DFT results

hybrid DFT (HSE06) predicts that interstitial H at the In0.5Al0.5P/In0.5Ga0.5P(001) interface (1.55×10¹⁴ per cm²) has an energy of an interstitial in bulk In0.5Ga0.5P relative to the main interface site of -0.05 eV, an interfacial interstitial energy relative to the main interface site of 0.00 eV and an energy of an interstitial in bulk In0.5Al0.5P relative to the main interface site of 0.03 eV. r²SCAN+rVV10 predicts that TiGa3 (001) [I4/mmm]/Hf5Te4 (110) [I4/m] has an ideal work of separation of 1.76 J/m^2, a minimum interfacial distance of 2.64 Å and a work function of TiGa3 minus that of Hf5Te4 of 0.79 eV. r²SCAN+rVV10 gives I-42d ZnSnAs2(110) on P-4m2 InGaAs2(100) [zincblende (110)] a work of separation W_sep of 1.55 J/m^2, a minimum distance across the interface of 2.44 Å and an interface dipole barrier of -0.05 eV. r²SCAN+rVV10 predicts that Bi2Te3 (0001) [R-3m]/Bi2O2S (110) [Pnnm] has an ideal work of separation of 0.28 J/m^2, a minimum interfacial distance of 3.24 Å and a potential step due to the interface dipole of 0.04 eV. r²SCAN+rVV10 with HSE06 band edges gives a film of CaIn2P2 (10-10) [P6_3/mmc] on InGaAs2 (100) [P-4m2] [zincblende (110)] a valence band lineup (CaIn2P2 measured from InGaAs2) of 0.74 eV and a conduction band lineup (CaIn2P2 measured from InGaAs2) of 1.32 eV. DFT (r2SCAN) gives a crystalline TaTiN2/amorphous HfSiO4 gate stack (remark: a learned potential made the glass; this method failed its lab check) an effective work function (EWF) of 5.323 eV. r²SCAN with HSE06 band edges gives Hf2Pd on β-Ga2O3(100) (remark: this method failed its lab check) a Schottky barrier to the conduction band of 0.13 eV and a Schottky barrier to the valence band of 4.06 eV. r²SCAN+rVV10 with HSE06 band edges gives F-43m AlAs(110) on P63/mmc WSe2(0001) a valence band lineup (AlAs measured from WSe2) of -0.62 eV and a conduction band lineup (AlAs measured from WSe2) of -0.05 eV. r²SCAN with hybrid band edges gives GaN with an amorphous Al0.8Be0.2O1.4 overlayer (remark: a learned potential made the glass) a valence band offset (VBO, hole barrier) of 1.365 eV. r²SCAN+rVV10 gives Cmcm YSi(111) on P-4m2 HgCdTe2(100) [zincblende (110)] a minimum interfacial distance of 2.49 Å and a potential step due to the interface dipole of -0.66 eV. r²SCAN+rVV10 with HSE06 band edges predicts that a film of BaO (100) [Fm-3m] on AlAs (110) [F-43m] has a valence band lineup (BaO measured from AlAs) of -1.36 eV and a conduction band lineup (BaO measured from AlAs) of -0.12 eV. r²SCAN+rVV10 with HSE06 band edges predicts that PtCoO2 (0001) [R-3m] deposited on SnF4 (001) [I4/mmm] (remark: this method failed a lab check: a barrier's change between two metals on one substrate) has a Schottky barrier to the conduction band of 0.44 eV and a Schottky barrier to the valence band of 5.10 eV. r²SCAN+rVV10 with HSE06 band edges gives a film of Sb2S3 (101) [Pnma] on YCuS2 (100) [Pnma] a valence band lineup (Sb2S3 measured from YCuS2) of 0.04 eV and a conduction band lineup (Sb2S3 measured from YCuS2) of -0.83 eV. r²SCAN+rVV10 predicts that R-3m Bi(01-12) on F-43m BAs(110) (remark: this method failed a lab check: work of separation) has an ideal work of separation of 0.86 J/m^2. r²SCAN+rVV10 with HSE06 band edges predicts that TbTe (100) [Fm-3m] deposited on Na3As (0001) [P6_3/mmc] (remark: this method failed a lab check: a barrier's change between two metals on one substrate; 4f levels left out) has a Schottky barrier to the conduction band of -0.50 eV and a Schottky barrier to the valence band of 1.22 eV. r²SCAN+rVV10 predicts that Pm-3n Nb3Sn(100) on Fm-3m CdO(100) has a minimum interfacial distance of 1.88 Å and a potential step due to the interface dipole of -0.25 eV. r²SCAN+rVV10 with HSE06 band edges gives a Bi (0001)/Ta3N5 (011) stack a Schottky barrier to the conduction band of -0.04 eV. r²SCAN+rVV10 gives LaOCl (001) [P4/nmm]/Ru (10-10) [P6_3/mmc] (remark: this method missed its lab check) a zero-frequency relative permittivity of the film's bulk crystal in the out-of-plane direction of 10.5 and a bulk ε∞,zz of the film material (z along the film normal) of 3.95. DFT (r2SCAN) gives 4H-SiC with an amorphous Ta0.8Sc0.2O2.3 overlayer (remark: a learned potential made the glass) an insulator density of 6.470 g/cm³ and a relative permittivity of the insulating film at optical frequencies of 3.894. r²SCAN+rVV10 gives C2/c ZnSiO3(100) on R-3m Bi2Se3(0001) an ideal work of separation of 0.45 J/m^2, a minimum interfacial distance of 2.45 Å and a potential step due to the interface dipole of 1.18 eV. r²SCAN+rVV10 predicts that LaPt2 (100) [Fd-3m]/Nb3Pt (100) [Pm-3n] has an ideal work of separation of 3.47 J/m^2, a minimum interfacial distance of 2.51 Å and a work function of LaPt2 minus that of Nb3Pt of 0.20 eV. r²SCAN with hybrid band edges predicts that GaN with an amorphous Sr0.7Si0.3O1.3 overlayer (remark: a learned potential made the glass) has a valence band offset (VBO, hole barrier) of 0.637 eV. DFT (r2SCAN) gives Ir2Si on top of Si (100), with F segregated at the interface an interfacial energy σ of -0.71 J/m^2. r²SCAN+rVV10 gives TaN (100) [Fm-3m]/TeO2 (101) [P4_12_12] (remark: this method failed a lab check: work of separation) an ideal work of separation of 1.96 J/m^2. DFT (r2SCAN) gives NbB2 on top of β-Ga2O3 (100) an interfacial energy σ of 1.93 J/m^2. hybrid DFT (HSE06) predicts that IrSi(001)/Si(111) contact with C dopant atoms on interfacial Si sites (1.3×10¹⁴ per cm²) (remark: another sort of site lies lower; the contact is strongly strained; an idealized interface; the same calculation in r2SCAN failed its lab check) has a relative energy when substituting for Si in the bulk-like region of Si (main interface site = 0) of 0.68 eV, an E(Si site, 3rd atomic layer of Si) − E(main interface site) of 0.43 eV, an energy on the substitutional site in the first atomic layer of Si relative to the main interface site of 0.00 eV and a dopant energy on the Si sublattice deep inside IrSi, relative to the primary interface site of 3.44 eV. DFT (r2SCAN) gives a crystalline V3MoN4/amorphous HfO2 gate stack, with 4.5 interfacial O atoms per nm² (remark: a learned potential made the glass; this method failed its lab check) an effective work function (EWF) of 5.157 eV. DFT (r2SCAN) gives Y segregated on the Ti site at the C49-TiSi2(021)/Si(110) contact interface (1.19×10¹⁴ per cm²) (remark: the contact is strongly strained; an idealized interface; this method failed its lab check) an impurity segregation energy at the interface with respect to the C49-TiSi2 bulk of -1.80 eV. r²SCAN+rVV10 with HSE06 band edges gives Co (111) [Fm-3m] deposited on BaF2 (111) [Fm-3m] (remark: this method failed a lab check: a barrier's change between two metals on one substrate) a Schottky barrier to the conduction band of 3.01 eV and a Schottky barrier to the valence band of 5.83 eV. HSE06+SOC gives MgS0.875Te0.125/MgS0.0625Se0.9375 on InP(001) a conduction band lineup (MgS0.0625Se0.9375 measured from MgS0.875Te0.125) of -0.098 eV, a valence band lineup (MgS0.875Te0.125 measured from MgS0.0625Se0.9375) of 0.256 eV, a computed bandgap of MgS0.875Te0.125 of 3.386 eV and a computed bandgap of MgS0.0625Se0.9375 of 3.544 eV. HSE06 with r²SCAN's spin-orbit shift gives the 2D heterostructure PtSe2/arsenene a computed bandgap of arsenene of 2.117 eV and a computed bandgap of PtSe2 of 1.741 eV. DFT (r2SCAN) gives a crystalline Ni3Ru/amorphous Al2O3 gate stack, with 4.5 interfacial O atoms per nm² (remark: a learned potential made the glass) a vacuum WF of the gate electrode with the dielectric removed of 5.869 eV and an unrelaxed work of separation of 1.732 J/m^2.